Formula  Symmetry  Case  Method  Remark  Result
Ag3ZnIn2  P4/mmm  -  PBEsol  -  density of states within about 0.2 eV of the Fermi level 0.280 states/eV per atom; Drude plasma energy (mean over directions) 7.773 eV; Drude plasma energy (in the basal plane) 8.114 eV; Drude plasma energy (along c) 7.041 eV; resistivity times mean free path, ρλ (mean over directions) 10.43 10⁻¹⁶ Ω m²; resistivity times mean free path, ρλ (in the basal plane) 9.778 10⁻¹⁶ Ω m²
BaPt2Au4  I4/mmm  -  MACE-MPA-0 (machine-learned potential)  -  elastic constant C44 26.32 GPa; Poisson's ratio (Hill average) 0.374; longitudinal speed of sound in a polycrystal 3.204 km/s; transverse speed of sound in a polycrystal 1.437 km/s; elastic Debye temperature 176.0 K
Cs5HF4  C2/m  -  PBEsol  -  volume 27.0 Å³/atom
Mg2VO4  C2/m  -  r²SCAN  without LO-TO splitting  highest zone-center phonon frequency 755 cm-1
ordered Cd0.375Hg0.25Zn0.375S  P3m1  -  optB88-vdW  doubtful: it includes the strain energy of another functional's geometry  formation energy -0.68 eV/atom
MgHgS2  R-3m  -  LDA  -  calculated band gap 1.05 eV
TiPt3S6Te2  P3m1  -  r²SCAN+D3(BJ)  without LO-TO splitting  highest zone-center phonon frequency 362 cm-1
MoPtS2Se2  P-6m2  -  HSE06+D3(BJ)  -  formation energy -0.27 eV/atom
ordered Cs0.5K0.5BiO2  C2  -  r²SCAN  -  formation energy -1.45 eV/atom
ordered In0.5Al0.5P0.5As0.5  R3m  +1% (0001) biaxial strain  PBEsol  -  volume 24.4 Å³/atom
SrIn2O4 (strontium indate)  P21  -  PBEsol  -  lowest optical phonon at the zone centre (negative if imaginary) 42.68 cm⁻¹; mean electronic relative permittivity 4.522; long-wavelength refractive index (mean over directions) 2.126
AlB3N4  P-4m2  +3.6% biaxial strain in the (001) plane  CHGNet 0.3.0 (machine-learned potential)  -  energy relative to the unstrained cell 22.58 meV/atom; mean in-plane stress, positive in tension 14.21 GPa